First-principles data

1. CeOsSi3 (#107), (100) surface, 10.4 Å thick film: mBEEF (remark: doubtful: it includes the strain energy of another functional's geometry) E_surf 1.54 J/m^2
2. Y3NiZn2Al3 (#189), (10-10) surface, 6.0 Å thick film: DFT-r2SCAN E_surf 1.41 J/m^2
3. CsRb4F5 (C2/m), (100) surface, 5.8 Å film: DFT-PBEsol E_surf 0.47 J/m^2
4. MgPd3Cu2 (#164), (10-10) surface, 14.7 Å thick film: DFT (LDA) (remark: doubtful: it includes the strain energy of another functional's geometry) E_surf 2.18 J/m^2
5. Ta8Mo (#139), (101) surface, 12.3 Å thick film: SG4 (remark: doubtful: it includes the strain energy of another functional's geometry) E_surf 3.04 J/m^2
6. Zr2Si (#139), (100) surface, 7.7 Å thick film: PET-MAD-S 1.6 (machine-learned potential) E_surf 1.86 J/m^2
7. TiNiCu2 (P4/nmm), (100) surface, 9.2 Å film: PET-OMat-S (machine-learned potential) E_surf 2.14 J/m^2
8. Rh5Pd (#123), (110) surface, 5.7 Å thick film: DFT-HSE06 (remark: doubtful: it includes the strain energy of another functional's geometry) E_surf 2.39 J/m^2
9. LaY5Al4 (#123), (110) surface, 10.0 Å thick film: DFT-HSE06 (remark: doubtful: it includes the strain energy of another functional's geometry) E_surf 1.07 J/m^2
10. BaY2NiO5 (Immm), (100) surface, 3.7 Å film: DFT-PBEsol (remark: not the ground state) E_surf 1.05 J/m^2
11. V3PdCu (#107), (110) surface, 4.2 Å thick film: r2SCAN+SOC E_surf 2.20 J/m^2
12. Nb (Fd-3m), (111) surface, 11.0 Å film: MEAM (force field) E_surf 2.15 J/m^2; vs expt.: Nb (Im-3m): mean surface energy 2.1 J/m² (high temperature, near melting point)
13. LaRh2P2 (P4/nmm), (100) surface, 12.5 Å film: SevenNet-l3i5 (machine-learned potential) E_surf 0.95 J/m^2
14. CsVSe3 (C2221), (110) surface, 19.4 Å film: DFT (LDA) (remark: doubtful: it includes the strain energy of another functional's geometry) E_surf 0.20 J/m^2
15. wurtzite CuH, (11-20) surface, 7.1 Å thick film: DFT (LDA) (remark: doubtful: it includes the strain energy of another functional's geometry) E_surf 0.62 J/m^2
16. CuGaAl (#129), (100) surface, 22.4 Å thick film: SevenNet-0 (machine-learned potential) E_surf 0.81 J/m^2